Simulation summary

| crystal | system | theory | remark | NQCC of ¹¹⁵In [MHz] | ∫(ρ↑ − ρ↓) dV over the atom's Voronoi cell [electrons] |
|---|---|---|---|---|---|
| bixbyite In2O3 | complex formed by Sn at the In position and a vacancy on the In sublattice, charge -1, spin 1/2, on the In site with 6 O at a mean 2.18 Å and the In site with 6 O at a mean 2.19 Å, about C1 symmetry, nucleus: In with 6 O at 2.16 to 2.20 Å, 2.2 Å from the atom with the most spin | r²SCAN on HSE06 geometries | this charge is never the stable one | 159 | -0.006 |